Formula	Space group	Theory	Cohesive energy with spin-orbit coupling [eV/atom]
Cr1 Mn5 Ta6	No. 65	r2SCAN	5.50
Ti2CrMnIr2Al2	P-4m2	r2SCAN	5.24
Na1 O3 Pt1	No. 148	r2SCAN	3.93
F6 Ir1 Na1	No. 12	r2SCAN	3.69
Ti3W2O12	Pbcn	r2SCAN	6.46
Ca3 Na3 O8 Os1	No. 166	r2SCAN	4.85
Cl2 F6 K3 Ta1	No. 164	r2SCAN	4.54
O6 Os2 Zn1	No. 136	r2SCAN	5.03